Formula & Symmetry & System & Theory & Remark & Result \\
\hline
SnVO$_{4}$ & I4$_{1}$md & - & HSE & - & calculated least direct gap 2.58 eV \\
Mg$_{3}$SeS$_{2}$ & Cc & - & diffusion Monte Carlo on cohesion (with LDA's fixed nodes, against r2SCAN) & - & correction by diffusion Monte Carlo to the cohesive energy -0.03 eV per atom \\
LiNd$_{2}$RuO$_{6}$ & P2$_{1}$/c & - & r2SCAN+rVV10 & - & volume 12 Å³/atom \\
RbKS$_{2}$ & P$\bar{6}$2m & - & r2SCAN+rVV10 & - & net magnetic moment 0.0 μB/atom \\
barium thiocyanate & C2/c & - & r²SCAN & - & formation energy -0.6 eV/atom \\
ScNiSn (210) & Pnma & without spin polarization & r²SCAN & - & work function 3.9 eV \\
Ni$_{4}$Al & I4/m & - & PBEsol+DMFT at 600 K with a fixed double counting & - & magnetic ions' share of the states at the poorer edge of the gap by DMFT, taken as 0 if there is no gap or a wide band sets it 0.00 % \\
silver zinc tin sulfide & I$\bar{4}$2m & - & r2SCAN+rVV10 & - & net magnetic moment 0.0 μB/atom \\
NiRhGe$_{2}$ & Pmc2$_{1}$ & - & r²SCAN & - & volume 14 Å³/atom \\
Ca2GaPS5 & Pnma & no spin & r2SCAN+rVV10 & - & formation energy -1.3 eV/atom \\
GdZnGe & P63/mmc & (0001) surface & r²SCAN & - & surface energy 1.4 J/m2 \\
Ti$_{4}$ZnGa$_{5}$ (100) & P4/m & - & r²SCAN & - & surface energy 1.7 J/m2 \\
CaSb$_{2}$Te$_{4}$ & R$\bar{3}$m & - & r2SCAN+rVV10 & - & density 5.72 g/cm³; energy above competing phases 39 meV/atom; cohesive energy 3.15 eV/atom \\
NbMn$_{6}$Ge$_{6}$ & P6/mmm & - & r2SCAN+DMFT at 600 K with a fixed double counting & - & magnetic ions' share of the states at the poorer edge of the gap by DMFT, taken as 0 if there is no gap or a wide band sets it 0.00 %; mean lasting moment of the Mn atoms by DMFT 1.72 μB \\
SmHfF$_{7}$ & P2$_{1}$ & - & r2SCAN+rVV10 & 4f moments left out & net magnetic moment 0.0 μB/atom \\
Fe$_{3}$Al$_{4}$ & I4/mmm & - & r²SCAN & - & formation energy -0.2 eV/atom \\
SrIn2Bi2 & P63/mmc & no spin & r2SCAN+rVV10 & - & formation energy -0.5 eV/atom \\
NaPd$_{5}$Si$_{2}$ & Immm & - & r²SCAN & - & formation energy -0.5 eV/atom \\
Ba$_{5}$V$_{5}$O$_{14}$ (11$\bar{2}$0) & P$\bar{3}$m1 & - & r²SCAN & - & surface energy 0.9 J/m2 \\
TaNb$_{2}$C$_{2}$ & R$\bar{3}$m & - & r²SCAN & - & density 10.07 g/cm³; energy above competing phases 31 meV/atom; cohesive energy 7.86 eV/atom; states at Fermi level 0.32 per eV per atom \\
SnP$_{2}$Se$_{6}$ & R3 & - & r2SCAN+rVV10 & - & volume 26 Å³/atom \\
Ni$_{2}$GeP (210) & Pbcm & without spin polarization & r²SCAN & - & work function 5.0 eV \\
MgMnTe2 & P-4m2 & - & derived from the RPA on the spins' coupling (on r2SCAN+U's orbitals) & - & lead of the best antiparallel order over parallel spins by the RPA 27 meV per magnetic atom \\
PdCrO$_{4}$ & Cmmm & - & HSE & - & calculated band gap 1.5 eV \\